Computed values

[optB88-vdW] ordered Mg₇In₀.₅Ga₀.₅ (#123), lead-for-gallium substitution, 1 of 4 replaced (remark: doubtful): density of states within about 0.4 eV of the Fermi level = 0.366 states/eV per atom
[r²SCAN] Ni₂PdFe₂Mn (#123), (110) surface plane, 7.4 Å slab: mean distance to the nearest neighbour = 2.453 Å, distance between the film's outermost nuclei = 6.208 Å, shortest distance between two atoms = 2.381 Å
[B3LYP] SrHF (P4/nmm): theoretical widest gap near the Fermi level = 4.525 eV, theoretical gap between filled and empty levels = 4.525 eV
[r²SCAN] AcOH (#166): theoretical widest gap near the Fermi level = 3.666 eV, theoretical gap between filled and empty levels = 3.666 eV
[GGA-PBEsol] Rh2ZnIn5 (P42/m), neutral Rh vacancy, 32-atom cell, from the pure elements: defect formation energy = 1.69 eV
[MACE-MPA-0+D3(BJ) (machine-learned potential)] Ba₂GeO₂S₂ (#11): lowest optical phonon at the zone centre (negative if imaginary) = 49.36 cm⁻¹
[r²SCAN] InGaTe (P3m1), (11-20) surface, 4.2 Å film: electron affinity = 3.88 eV
[GGA-PBEsol] Zn₂Lu (#74), (110) surface plane, 3.7 Å slab: work function = 3.61 eV
[r²SCAN] Zr3Zn3N (Fd-3m), Al substituting for Zn (12-fold site), 1 in 12: density of states within about 0.4 eV of the Fermi level = 0.595 states/eV per atom
[GGA-PBEsol] barium metal, thin film exposing the (0001) face, about 14 Å thick, with europium in place of the outermost barium: mean distance to the nearest neighbour = 4.091 Å, height between the outermost atoms = 10.04 Å, distance from a replaced site to the nearest atom of the rest of the film = 4.091 Å
[r²SCAN] BiSnAu₂ (#59), (100) surface plane, 11.0 Å slab: work function = 4.40 eV
[HSE] Ga7P6As (R3), Cd substituting for Ga (site 3 of 3), 1 in 14: theoretical widest gap near the Fermi level = 2.114 eV, theoretical gap between filled and empty levels = 0.000 eV